Simulation summary

C₂₁H₁₂OSe₂ [#13] was studied in rVV10 (remark: doubtful: the cells may differ in a second way, such as a distortion that only some of them made, so their differences needn't come from the stated change), where its cell volume per atom equals 10.6 Å^3/atom.
Within WC, Ga₃Cd₃Si₂SbO₁₄ [#150] is found to have a conduction-band effective mass of 0.28 m_e.
Nb₂Pt₃S₈ [#164] was studied in rVV10, where its cell volume per atom equals 25.6 Å^3/atom.
Pt₅Ni₂RhRu₂ [#166] was studied in DFT-PBEsol, where its cell volume per atom equals 13.9 Å^3/atom.